Relaxed structures from a DFT study of Ir(EtCp)(cod) adsorbed on Ir(111) precovered with 3.7 CO per nm²

They can include metastable forms and reference structures, such as a clean host or a free molecule. Learned potentials proposed many of the starting structures, and made any amorphous part.

A slab (C21H21Ir151O6), relaxed in rev-vdW-DF2 with the first 100 atoms held:
199
Lattice="13.643 0 0 -6.8215 11.8152 0 0 0 32.5" pbc="T T F"
Ir 1.364 0.788 6
Ir 4.093 0.788 6
Ir 6.821 0.788 6
Ir 9.55 0.788 6
Ir 12.279 0.788 6
Ir 0 3.151 6
Ir 2.729 3.151 6
Ir 5.457 3.151 6
Ir 8.186 3.151 6
Ir 10.914 3.151 6
Ir -1.364 5.514 6
Ir 1.364 5.514 6
Ir 4.093 5.514 6
Ir 6.822 5.514 6
Ir 9.55 5.514 6
Ir -2.729 7.877 6
Ir 0 7.877 6
Ir 2.729 7.877 6
Ir 5.457 7.877 6
Ir 8.186 7.877 6
Ir -4.093 10.24 6
Ir -1.364 10.24 6
Ir 1.364 10.24 6
Ir 4.093 10.24 6
Ir 6.822 10.24 6
Ir 0 0 8.228
Ir 2.729 0 8.228
Ir 5.457 0 8.228
Ir 8.186 0 8.228
Ir 10.914 0 8.228
Ir -1.364 2.363 8.228
Ir 1.364 2.363 8.228
Ir 4.093 2.363 8.228
Ir 6.822 2.363 8.228
Ir 9.55 2.363 8.228
Ir -2.729 4.726 8.228
Ir 0 4.726 8.228
Ir 2.729 4.726 8.228
Ir 5.457 4.726 8.228
Ir 8.186 4.726 8.228
Ir -4.093 7.089 8.228
Ir -1.364 7.089 8.228
Ir 1.364 7.089 8.228
Ir 4.093 7.089 8.228
Ir 6.821 7.089 8.228
Ir -5.457 9.452 8.228
Ir -2.729 9.452 8.228
Ir 0 9.452 8.228
Ir 2.729 9.452 8.228
Ir 5.457 9.452 8.228
Ir 0 1.575 10.456
Ir 2.729 1.575 10.456
Ir 5.457 1.575 10.456
Ir 8.186 1.575 10.456
Ir 10.914 1.575 10.456
Ir -1.364 3.938 10.456
Ir 1.364 3.938 10.456
Ir 4.093 3.938 10.456
Ir 6.822 3.938 10.456
Ir 9.55 3.938 10.456
Ir -2.729 6.301 10.456
Ir 0 6.301 10.456
Ir 2.729 6.301 10.456
Ir 5.457 6.301 10.456
Ir 8.186 6.301 10.456
Ir -4.093 8.665 10.456
Ir -1.364 8.665 10.456
Ir 1.364 8.665 10.456
Ir 4.093 8.665 10.456
Ir 6.821 8.665 10.456
Ir -5.457 11.027 10.456
Ir -2.729 11.027 10.456
Ir 0 11.027 10.456
Ir 2.729 11.027 10.456
Ir 5.457 11.027 10.456
Ir 1.364 0.788 12.684
Ir 4.093 0.788 12.684
Ir 6.821 0.788 12.684
Ir 9.55 0.788 12.684
Ir 12.279 0.788 12.684
Ir 0 3.151 12.684
Ir 2.729 3.151 12.684
Ir 5.457 3.151 12.684
Ir 8.186 3.151 12.684
Ir 10.914 3.151 12.684
Ir -1.364 5.514 12.684
Ir 1.364 5.514 12.684
Ir 4.093 5.514 12.684
Ir 6.822 5.514 12.684
Ir 9.55 5.514 12.684
Ir -2.729 7.877 12.684
Ir 0 7.877 12.684
Ir 2.729 7.877 12.684
Ir 5.457 7.877 12.684
Ir 8.186 7.877 12.684
Ir -4.093 10.24 12.684
Ir -1.364 10.24 12.684
Ir 1.364 10.24 12.684
Ir 4.093 10.24 12.684
Ir 6.822 10.24 12.684
Ir 8.201 -0.001 14.911
Ir 10.903 0.01 14.932
Ir 1.365 2.356 14.89
Ir 4.102 2.357 14.888
Ir 6.826 2.373 14.916
Ir 9.561 2.354 14.911
Ir 12.271 2.359 14.902
Ir -2.732 4.734 14.909
Ir -0.004 4.73 14.895
Ir 2.734 4.726 14.892
Ir 5.478 4.715 14.913
Ir 8.179 4.719 14.908
Ir -4.085 7.083 14.911
Ir -1.38 7.081 14.917
Ir 1.367 7.09 14.896
Ir 4.099 7.091 14.898
Ir 6.825 7.101 14.904
Ir 8.176 9.443 14.908
Ir -2.73 9.457 14.899
Ir -0.001 9.455 14.889
Ir 2.734 9.469 14.901
Ir 5.47 9.451 14.913
Ir -4.075 11.8 14.911
Ir -1.375 11.808 14.913
Ir 6.817 11.811 14.897
Ir 0.025 1.579 17.069
Ir 2.721 1.594 17.073
Ir 5.445 1.578 17.074
Ir 8.166 1.578 17.067
Ir -1.332 3.948 17.063
Ir 1.373 3.929 17.069
Ir 4.07 3.93 17.074
Ir 9.54 3.943 17.062
Ir 0.019 6.302 17.094
Ir 2.729 6.295 17.082
Ir 5.436 6.303 17.066
Ir 8.185 6.304 17.058
Ir 4.081 8.639 17.069
Ir -4.097 8.659 17.06
Ir -1.346 8.668 17.066
Ir 1.361 8.655 17.054
Ir -5.468 11.043 17.067
Ir -0.008 11.023 17.066
Ir 5.485 11.035 17.07
Ir 10.933 1.607 17.303
Ir 6.811 3.938 17.322
Ir -2.731 6.299 17.321
Ir 6.811 8.67 17.326
Ir -2.731 11.022 17.316
Ir 2.708 11.011 17.296
C 11.021 1.823 19.128
C -2.688 10.797 19.14
C 2.607 11.025 19.129
C 6.85 3.965 19.159
C -2.791 6.226 19.155
H 0.142 6.264 19.238
C 6.796 8.647 19.164
H 2.527 5.912 19.391
H -0.851 8.348 19.701
H 0.791 3.282 19.786
H 3.571 3.848 19.895
H 3.348 8.415 19.907
C 0.683 6.875 20.035
H 3.115 1.399 20.149
C 2.101 6.647 20.114
H 0.694 9.034 20.172
H 4.855 1.753 20.289
O 11.074 1.969 20.277
O 6.872 3.987 20.318
O -2.827 6.166 20.313
O 6.776 8.63 20.323
O -2.652 10.61 20.284
O 2.534 11.071 20.286
C 0.011 8.195 20.38
C 3.111 7.633 20.658
C 3.875 1.899 20.77
C 0.928 3.514 20.845
H 4.053 7.083 20.823
C 3.551 3.389 20.903
C 2.205 3.594 21.521
H 4.319 3.901 21.503
H -1.191 3.644 21.621
Ir 1.085 5.575 21.637
H 3.892 1.399 21.75
C -0.123 3.695 21.811
C -0.474 8.204 21.841
H 2.065 9.169 21.804
H -1.525 7.884 21.873
C 2.628 8.243 21.985
H -0.445 9.232 22.25
H 3.499 8.533 22.591
C 0.329 7.261 22.715
C 1.764 7.262 22.773
C 1.932 3.867 22.894
C 0.508 3.959 23.07
H -0.198 6.937 23.62
H 2.684 4.016 23.667
H 2.21 6.909 23.71
H -0.002 4.158 24.01

A slab (C21H21Ir151O6), relaxed in rev-vdW-DF2 with the first 100 atoms held:
199
Lattice="13.643 0 0 -6.8215 11.8152 0 0 0 32.5" pbc="T T F"
Ir 1.364 0.788 6
Ir 4.093 0.788 6
Ir 6.821 0.788 6
Ir 9.55 0.788 6
Ir 12.279 0.788 6
Ir 0 3.151 6
Ir 2.729 3.151 6
Ir 5.457 3.151 6
Ir 8.186 3.151 6
Ir 10.914 3.151 6
Ir -1.364 5.514 6
Ir 1.364 5.514 6
Ir 4.093 5.514 6
Ir 6.822 5.514 6
Ir 9.55 5.514 6
Ir -2.729 7.877 6
Ir 0 7.877 6
Ir 2.729 7.877 6
Ir 5.457 7.877 6
Ir 8.186 7.877 6
Ir -4.093 10.24 6
Ir -1.364 10.24 6
Ir 1.364 10.24 6
Ir 4.093 10.24 6
Ir 6.822 10.24 6
Ir 0 0 8.228
Ir 2.729 0 8.228
Ir 5.457 0 8.228
Ir 8.186 0 8.228
Ir 10.914 0 8.228
Ir -1.364 2.363 8.228
Ir 1.364 2.363 8.228
Ir 4.093 2.363 8.228
Ir 6.822 2.363 8.228
Ir 9.55 2.363 8.228
Ir -2.729 4.726 8.228
Ir 0 4.726 8.228
Ir 2.729 4.726 8.228
Ir 5.457 4.726 8.228
Ir 8.186 4.726 8.228
Ir -4.093 7.089 8.228
Ir -1.364 7.089 8.228
Ir 1.364 7.089 8.228
Ir 4.093 7.089 8.228
Ir 6.821 7.089 8.228
Ir -5.457 9.452 8.228
Ir -2.729 9.452 8.228
Ir 0 9.452 8.228
Ir 2.729 9.452 8.228
Ir 5.457 9.452 8.228
Ir 0 1.575 10.456
Ir 2.729 1.575 10.456
Ir 5.457 1.575 10.456
Ir 8.186 1.575 10.456
Ir 10.914 1.575 10.456
Ir -1.364 3.938 10.456
Ir 1.364 3.938 10.456
Ir 4.093 3.938 10.456
Ir 6.822 3.938 10.456
Ir 9.55 3.938 10.456
Ir -2.729 6.301 10.456
Ir 0 6.301 10.456
Ir 2.729 6.301 10.456
Ir 5.457 6.301 10.456
Ir 8.186 6.301 10.456
Ir -4.093 8.665 10.456
Ir -1.364 8.665 10.456
Ir 1.364 8.665 10.456
Ir 4.093 8.665 10.456
Ir 6.821 8.665 10.456
Ir -5.457 11.027 10.456
Ir -2.729 11.027 10.456
Ir 0 11.027 10.456
Ir 2.729 11.027 10.456
Ir 5.457 11.027 10.456
Ir 1.364 0.788 12.684
Ir 4.093 0.788 12.684
Ir 6.821 0.788 12.684
Ir 9.55 0.788 12.684
Ir 12.279 0.788 12.684
Ir 0 3.151 12.684
Ir 2.729 3.151 12.684
Ir 5.457 3.151 12.684
Ir 8.186 3.151 12.684
Ir 10.914 3.151 12.684
Ir -1.364 5.514 12.684
Ir 1.364 5.514 12.684
Ir 4.093 5.514 12.684
Ir 6.822 5.514 12.684
Ir 9.55 5.514 12.684
Ir -2.729 7.877 12.684
Ir 0 7.877 12.684
Ir 2.729 7.877 12.684
Ir 5.457 7.877 12.684
Ir 8.186 7.877 12.684
Ir -4.093 10.24 12.684
Ir -1.364 10.24 12.684
Ir 1.364 10.24 12.684
Ir 4.093 10.24 12.684
Ir 6.822 10.24 12.684
Ir 2.73 0.009 14.91
Ir 4.08 2.349 14.908
Ir -1.367 2.374 14.91
Ir 1.374 2.352 14.911
Ir 6.827 2.357 14.889
Ir 9.558 2.375 14.915
Ir -0.01 4.717 14.901
Ir 2.73 4.719 14.89
Ir 5.461 4.729 14.901
Ir 8.201 4.723 14.902
Ir 10.918 4.71 14.933
Ir -4.088 7.098 14.91
Ir -1.37 7.085 14.897
Ir 1.359 7.093 14.886
Ir 4.099 7.092 14.897
Ir 6.822 7.088 14.906
Ir -5.443 9.445 14.907
Ir -2.737 9.447 14.908
Ir -0.003 9.47 14.905
Ir 2.728 9.458 14.886
Ir 5.46 9.472 14.909
Ir -1.356 11.807 14.907
Ir 1.355 11.81 14.913
Ir 4.106 11.814 14.921
Ir 6.814 11.812 14.907
Ir 0.004 1.567 17.062
Ir 5.472 1.592 17.064
Ir 8.173 1.575 17.071
Ir 10.908 1.559 17.07
Ir 6.81 3.931 17.06
Ir 1.385 3.966 17.061
Ir 4.099 3.953 17.072
Ir -2.711 6.324 17.072
Ir 0.016 6.32 17.067
Ir 2.717 6.307 17.063
Ir 5.442 6.305 17.116
Ir 8.163 6.303 17.064
Ir -1.357 8.645 17.068
Ir 6.815 8.646 17.064
Ir 1.376 8.654 17.071
Ir 4.073 8.656 17.07
Ir -5.45 11.027 17.058
Ir -2.729 11.029 17.061
Ir 2.728 11.013 17.071
Ir 2.731 1.58 17.327
Ir -1.335 3.94 17.3
Ir 9.52 3.937 17.303
Ir -4.094 8.66 17.327
Ir -0.001 11.026 17.323
Ir 5.45 11.022 17.317
C -1.177 3.877 19.133
C 9.409 3.951 19.137
H 4.853 6.593 19.122
C 2.721 1.595 19.162
C -4.074 8.672 19.164
C -0.043 11.038 19.16
C 5.58 11.051 19.15
H 4.328 4.219 19.349
H 1.738 7.103 19.691
H 6.963 7.443 19.713
C 5.384 6.017 19.947
H 1.635 4.438 19.994
C 5.005 4.644 20.13
H 6.706 3.291 20.168
H 2.413 9.351 20.154
O 2.712 1.627 20.323
O -1.084 3.831 20.288
O 9.346 3.963 20.295
O -4.065 8.679 20.324
O -0.076 11.047 20.319
O 5.685 11.074 20.305
H 7.505 5.903 20.365
C 6.689 6.64 20.418
C 1.851 6.575 20.639
C 5.87 3.611 20.819
C 1.788 5.154 20.799
H 5.249 2.716 20.988
H 3.92 9.125 21.066
C 2.877 9.462 21.147
H 2.873 10.533 21.395
Ir 3.859 5.821 21.452
H 6.285 8.304 21.743
C 6.547 7.237 21.83
C 2.085 7.181 21.915
H 7.35 4.644 22.051
C 6.374 4.151 22.17
C 1.986 4.844 22.177
C 2.134 8.65 22.208
H 1.097 9.021 22.297
H 7.515 7.2 22.365
H 1.97 3.853 22.622
C 5.464 6.554 22.64
C 5.37 5.125 22.788
H 6.54 3.312 22.862
C 2.207 6.098 22.862
H 2.6 8.802 23.196
H 5.086 7.158 23.474
H 4.894 4.766 23.707
H 2.37 6.216 23.931

A slab (C21H21Ir151O6), relaxed in rev-vdW-DF2 with the first 100 atoms held:
199
Lattice="13.643 0 0 -6.8215 11.8152 0 0 0 32.5" pbc="T T F"
Ir 1.364 0.788 6
Ir 4.093 0.788 6
Ir 6.821 0.788 6
Ir 9.55 0.788 6
Ir 12.279 0.788 6
Ir 0 3.151 6
Ir 2.729 3.151 6
Ir 5.457 3.151 6
Ir 8.186 3.151 6
Ir 10.914 3.151 6
Ir -1.364 5.514 6
Ir 1.364 5.514 6
Ir 4.093 5.514 6
Ir 6.822 5.514 6
Ir 9.55 5.514 6
Ir -2.729 7.877 6
Ir 0 7.877 6
Ir 2.729 7.877 6
Ir 5.457 7.877 6
Ir 8.186 7.877 6
Ir -4.093 10.24 6
Ir -1.364 10.24 6
Ir 1.364 10.24 6
Ir 4.093 10.24 6
Ir 6.822 10.24 6
Ir 0 0 8.228
Ir 2.729 0 8.228
Ir 5.457 0 8.228
Ir 8.186 0 8.228
Ir 10.914 0 8.228
Ir -1.364 2.363 8.228
Ir 1.364 2.363 8.228
Ir 4.093 2.363 8.228
Ir 6.822 2.363 8.228
Ir 9.55 2.363 8.228
Ir -2.729 4.726 8.228
Ir 0 4.726 8.228
Ir 2.729 4.726 8.228
Ir 5.457 4.726 8.228
Ir 8.186 4.726 8.228
Ir -4.093 7.089 8.228
Ir -1.364 7.089 8.228
Ir 1.364 7.089 8.228
Ir 4.093 7.089 8.228
Ir 6.821 7.089 8.228
Ir -5.457 9.452 8.228
Ir -2.729 9.452 8.228
Ir 0 9.452 8.228
Ir 2.729 9.452 8.228
Ir 5.457 9.452 8.228
Ir 0 1.575 10.456
Ir 2.729 1.575 10.456
Ir 5.457 1.575 10.456
Ir 8.186 1.575 10.456
Ir 10.914 1.575 10.456
Ir -1.364 3.938 10.456
Ir 1.364 3.938 10.456
Ir 4.093 3.938 10.456
Ir 6.822 3.938 10.456
Ir 9.55 3.938 10.456
Ir -2.729 6.301 10.456
Ir 0 6.301 10.456
Ir 2.729 6.301 10.456
Ir 5.457 6.301 10.456
Ir 8.186 6.301 10.456
Ir -4.093 8.665 10.456
Ir -1.364 8.665 10.456
Ir 1.364 8.665 10.456
Ir 4.093 8.665 10.456
Ir 6.821 8.665 10.456
Ir -5.457 11.027 10.456
Ir -2.729 11.027 10.456
Ir 0 11.027 10.456
Ir 2.729 11.027 10.456
Ir 5.457 11.027 10.456
Ir 1.364 0.788 12.684
Ir 4.093 0.788 12.684
Ir 6.821 0.788 12.684
Ir 9.55 0.788 12.684
Ir 12.279 0.788 12.684
Ir 0 3.151 12.684
Ir 2.729 3.151 12.684
Ir 5.457 3.151 12.684
Ir 8.186 3.151 12.684
Ir 10.914 3.151 12.684
Ir -1.364 5.514 12.684
Ir 1.364 5.514 12.684
Ir 4.093 5.514 12.684
Ir 6.822 5.514 12.684
Ir 9.55 5.514 12.684
Ir -2.729 7.877 12.684
Ir 0 7.877 12.684
Ir 2.729 7.877 12.684
Ir 5.457 7.877 12.684
Ir 8.186 7.877 12.684
Ir -4.093 10.24 12.684
Ir -1.364 10.24 12.684
Ir 1.364 10.24 12.684
Ir 4.093 10.24 12.684
Ir 6.822 10.24 12.684
Ir 10.919 0.002 14.904
Ir 9.576 2.35 14.917
Ir 1.358 2.358 14.891
Ir 4.095 2.355 14.893
Ir 6.829 2.358 14.897
Ir 12.268 2.368 14.934
Ir -2.71 4.712 14.913
Ir -0.008 4.723 14.902
Ir 2.728 4.729 14.892
Ir 5.458 4.728 14.892
Ir 8.194 4.718 14.898
Ir -4.085 7.09 14.893
Ir -1.359 7.092 14.902
Ir 1.362 7.095 14.895
Ir 4.09 7.112 14.904
Ir 6.821 7.094 14.889
Ir -2.711 9.45 14.908
Ir 2.735 9.449 14.909
Ir -5.456 9.47 14.907
Ir -0.01 9.457 14.93
Ir 5.449 9.451 14.899
Ir -6.81 11.812 14.917
Ir -4.099 11.803 14.913
Ir -1.348 11.795 14.917
Ir 1.364 11.808 14.901
Ir 0.033 1.583 17.07
Ir 2.736 1.595 17.068
Ir 5.449 1.597 17.068
Ir 8.17 1.6 17.063
Ir 1.392 3.937 17.072
Ir 4.09 3.941 17.078
Ir 6.81 3.948 17.093
Ir 9.529 3.953 17.082
Ir -2.763 6.3 17.065
Ir 0.034 6.309 17.066
Ir 2.723 6.283 17.073
Ir 5.462 6.289 17.06
Ir 8.18 6.302 17.064
Ir -4.109 8.644 17.063
Ir 1.375 8.638 17.068
Ir 6.827 8.643 17.06
Ir -2.732 11.042 17.069
Ir 2.732 11.017 17.056
Ir 5.462 11.02 17.059
Ir 10.9 1.554 17.301
Ir -1.346 3.966 17.305
Ir -1.387 8.641 17.313
Ir 4.092 8.657 17.32
Ir -5.453 11.031 17.323
Ir 0.005 11.059 17.308
C 10.881 1.343 19.13
C -1.224 4.12 19.134
C -1.503 8.482 19.144
C 0.17 11.16 19.138
C 4.134 8.736 19.154
C -5.437 10.994 19.161
H 6.643 4.195 19.345
H 9.329 3.889 19.448
H 4.071 3.472 19.615
H 6.686 6.615 19.606
H 4.407 1.057 20.026
C 7.39 4.618 20.074
H 8.682 7.794 20.066
H 8.28 2.688 20.226
C 7.417 6.052 20.206
H 9.57 6.288 20.214
O 10.869 1.209 20.282
C 8.594 3.743 20.295
O -1.146 4.218 20.286
O -1.587 8.377 20.295
O 4.164 8.792 20.312
O -5.422 10.965 20.32
O 0.282 11.224 20.29
H 3.916 6.001 20.386
C 3.934 3.08 20.646
C 8.679 6.822 20.587
H 5.791 1.949 20.716
H 2.847 2.892 20.731
C 4.707 1.776 20.805
C 4.234 5.572 21.336
H 10.103 4.721 21.543
C 4.301 4.16 21.612
C 9.267 4.014 21.653
H 4.519 1.302 21.78
Ir 6.373 5.16 21.846
H 9.709 3.08 22.027
C 8.756 7.045 22.106
H -3.835 7.145 22.436
H 8.263 7.999 22.352
C 4.585 6.298 22.523
H 4.573 7.377 22.644
C 8.261 4.546 22.669
C 8.054 5.95 22.887
C 4.743 4.01 22.961
H 4.916 3.068 23.475
H 8.088 3.889 23.529
C 4.939 5.32 23.519
H 7.767 6.249 23.902
H 5.251 5.532 24.539

A slab (C21H21Ir151O6), relaxed in rev-vdW-DF2 with the first 100 atoms held:
199
Lattice="13.643 0 0 -6.8215 11.8152 0 0 0 32.5" pbc="T T F"
Ir 1.364 0.788 6
Ir 4.093 0.788 6
Ir 6.821 0.788 6
Ir 9.55 0.788 6
Ir 12.279 0.788 6
Ir 0 3.151 6
Ir 2.729 3.151 6
Ir 5.457 3.151 6
Ir 8.186 3.151 6
Ir 10.914 3.151 6
Ir -1.364 5.514 6
Ir 1.364 5.514 6
Ir 4.093 5.514 6
Ir 6.822 5.514 6
Ir 9.55 5.514 6
Ir -2.729 7.877 6
Ir 0 7.877 6
Ir 2.729 7.877 6
Ir 5.457 7.877 6
Ir 8.186 7.877 6
Ir -4.093 10.24 6
Ir -1.364 10.24 6
Ir 1.364 10.24 6
Ir 4.093 10.24 6
Ir 6.822 10.24 6
Ir 0 0 8.228
Ir 2.729 0 8.228
Ir 5.457 0 8.228
Ir 8.186 0 8.228
Ir 10.914 0 8.228
Ir -1.364 2.363 8.228
Ir 1.364 2.363 8.228
Ir 4.093 2.363 8.228
Ir 6.822 2.363 8.228
Ir 9.55 2.363 8.228
Ir -2.729 4.726 8.228
Ir 0 4.726 8.228
Ir 2.729 4.726 8.228
Ir 5.457 4.726 8.228
Ir 8.186 4.726 8.228
Ir -4.093 7.089 8.228
Ir -1.364 7.089 8.228
Ir 1.364 7.089 8.228
Ir 4.093 7.089 8.228
Ir 6.821 7.089 8.228
Ir -5.457 9.452 8.228
Ir -2.729 9.452 8.228
Ir 0 9.452 8.228
Ir 2.729 9.452 8.228
Ir 5.457 9.452 8.228
Ir 0 1.575 10.456
Ir 2.729 1.575 10.456
Ir 5.457 1.575 10.456
Ir 8.186 1.575 10.456
Ir 10.914 1.575 10.456
Ir -1.364 3.938 10.456
Ir 1.364 3.938 10.456
Ir 4.093 3.938 10.456
Ir 6.822 3.938 10.456
Ir 9.55 3.938 10.456
Ir -2.729 6.301 10.456
Ir 0 6.301 10.456
Ir 2.729 6.301 10.456
Ir 5.457 6.301 10.456
Ir 8.186 6.301 10.456
Ir -4.093 8.665 10.456
Ir -1.364 8.665 10.456
Ir 1.364 8.665 10.456
Ir 4.093 8.665 10.456
Ir 6.821 8.665 10.456
Ir -5.457 11.027 10.456
Ir -2.729 11.027 10.456
Ir 0 11.027 10.456
Ir 2.729 11.027 10.456
Ir 5.457 11.027 10.456
Ir 1.364 0.788 12.684
Ir 4.093 0.788 12.684
Ir 6.821 0.788 12.684
Ir 9.55 0.788 12.684
Ir 12.279 0.788 12.684
Ir 0 3.151 12.684
Ir 2.729 3.151 12.684
Ir 5.457 3.151 12.684
Ir 8.186 3.151 12.684
Ir 10.914 3.151 12.684
Ir -1.364 5.514 12.684
Ir 1.364 5.514 12.684
Ir 4.093 5.514 12.684
Ir 6.822 5.514 12.684
Ir 9.55 5.514 12.684
Ir -2.729 7.877 12.684
Ir 0 7.877 12.684
Ir 2.729 7.877 12.684
Ir 5.457 7.877 12.684
Ir 8.186 7.877 12.684
Ir -4.093 10.24 12.684
Ir -1.364 10.24 12.684
Ir 1.364 10.24 12.684
Ir 4.093 10.24 12.684
Ir 6.822 10.24 12.684
Ir 5.459 0.007 14.906
Ir -1.357 2.358 14.895
Ir 1.37 2.372 14.904
Ir 4.109 2.355 14.924
Ir 6.806 2.355 14.91
Ir 9.55 2.356 14.888
Ir -2.721 4.731 14.893
Ir 0.019 4.721 14.913
Ir 2.721 4.715 14.914
Ir 5.455 4.739 14.912
Ir 8.18 4.724 14.892
Ir -4.091 7.095 14.894
Ir -1.36 7.109 14.915
Ir 1.368 7.088 14.903
Ir 4.104 7.081 14.914
Ir 6.812 7.085 14.903
Ir -0.005 9.445 14.912
Ir -5.457 9.469 14.909
Ir -2.722 9.452 14.899
Ir 2.727 9.463 14.916
Ir 5.458 9.451 14.886
Ir -6.808 11.807 14.913
Ir -4.104 11.811 14.907
Ir 1.373 11.807 14.908
Ir 4.085 11.806 14.908
Ir -0.025 1.574 17.063
Ir 2.734 1.575 17.064
Ir 8.207 1.602 17.061
Ir 10.918 1.604 17.069
Ir -1.392 3.936 17.069
Ir 4.095 3.939 17.072
Ir 6.846 3.943 17.068
Ir 9.555 3.94 17.076
Ir -2.746 6.282 17.07
Ir 0 6.306 17.076
Ir 2.723 6.304 17.072
Ir 8.211 6.293 17.068
Ir -4.11 8.639 17.06
Ir 1.364 8.647 17.085
Ir 4.101 8.673 17.069
Ir 6.818 8.673 17.068
Ir -2.734 11.034 17.055
Ir 0.006 11.022 17.058
Ir 5.455 11.018 17.069
Ir 5.467 1.576 17.318
Ir 1.35 3.938 17.317
Ir 5.461 6.306 17.312
Ir -1.377 8.662 17.312
Ir -5.466 11.028 17.316
Ir 2.734 11.036 17.316
C 5.611 1.396 19.143
C 1.227 3.759 19.141
C 5.629 6.408 19.135
C -1.633 8.883 19.119
C -5.44 11.035 19.156
C 2.735 11.128 19.152
H 1.877 8.314 19.637
H 2.648 6.752 19.923
H 0.386 6.187 20.215
O -1.844 9.059 20.247
O 5.726 1.246 20.287
O 1.112 3.617 20.287
O 5.768 6.502 20.283
O -5.423 11.043 20.314
O 2.735 11.203 20.308
C 2.065 7.543 20.433
H 3.798 2.95 20.885
C 0.732 6.959 20.922
H -0.045 7.73 20.931
H 3.58 4.717 20.953
H 3.976 8.21 21.294
C 4.059 3.856 21.443
H 5.149 3.988 21.378
C 2.912 8.112 21.544
H 0.592 9.573 21.595
C 0.863 6.368 22.316
H 0.76 5.279 22.377
C 2.411 8.957 22.585
C 0.975 9.471 22.621
H 5.458 6.058 22.667
H 2.528 3.45 22.924
C 3.592 3.739 22.893
H 3.148 9.623 23.047
H 0.972 10.489 23.039
H -0.984 8.616 23.11
Ir 2.66 6.959 23.336
H 4.141 2.919 23.391
C 4.742 6.021 23.483
C 0.542 7.124 23.492
C 0.063 8.563 23.466
C 3.774 4.992 23.695
H 0.185 6.551 24.357
C 4.578 7.032 24.489
H 0.056 8.927 24.505
H 5.182 7.931 24.587
C 2.989 5.39 24.839
H 2.176 4.809 25.269
C 3.515 6.627 25.362
H 3.173 7.151 26.251
